transition-state theory on HSE06-D3(BJ)//r2SCAN+rVV10 run on a-SiO₂ with a surface OH coverage of 4.1 per nm², reaction O-H* + AlEt3 → O-AlEt2* + C2H6 (AlEt3 = triethylaluminium), A = 1.45 nm², P = 10 Pa (remark: not checked against measurements; one patch of a glass that a learned potential made; the slab has a lower form) finished: base-10 logarithm of the product desorption rate constant in s⁻¹ at 250 °C = 13.0